compound	space group	functional	mean atomic volume [Å³/atom]
Ti2CoPtSi2	P21/m	MACE-MPA-0 (machine-learned potential)	14.1
Hf2SnSiO8	P-1, No. 2	PBE	11.5
CoCu3	C2/c	MACE-MPA-0 (machine-learned potential)	11.7
L12-ordered AgAu3	-	PBE	18.0